DFT results

carbon dioxide (CO2) in Pa-3 | MACE-MPA-0+D3(BJ) (machine-learned potential) | ΔE relative to P42/mnm: -6.00 meV atom⁻¹
CSe2 in P-3m1 | SG4 (remark: doubtful: it includes the strain energy of another functional's geometry) | ΔE relative to P42/mnm: 465.8 meV atom⁻¹
BeO in Fm-3m | PET-MAD-S 1.6 (machine-learned potential) | ΔE relative to P42/mnm: 482.8 meV atom⁻¹
In3Rh in Cmcm | optB88-vdW (remark: doubtful: it includes the strain energy of another functional's geometry) | ΔE relative to P42/mnm: 17.66 meV atom⁻¹